First-principles data

an O vacancy in a stack of amorphous Al2O3 between W(110) electrodes with 6.2 more O per nm², 5.7 Å from the electrode's outer plane at interface 2, in the amorphous Al2O3, at a site bonded to 3 Al, 8.8×10¹³ per cm²
functional: LAK
remark: one site in one model; not checked against measurements
formation energy at the electrode's Fermi level (against O2 molecules): 6.83 eV
scavenging energy to move this site's O into the electrode (negative if favourable) (between the electrode's inner atoms): 7.62 eV
energy to move this site's O to the nearer interface (negative if favourable): 2.86 eV

Si_Zr substitution in the TiN(001)/amorphous ZrO2/TiN(001) sandwich containing 5.2 extra O per nm², 2.5 Å from the outermost atomic plane of the electrode at interface 1, coordinated by 1 N and 6 O, 8.6×10¹³ cm⁻²
functional: r²SCAN
remark: one site in one model; includes a wider rearrangement of the stack; not checked against measurements
formation energy at the electrode's Fermi level (against Si and hcp Zr): 2.97 eV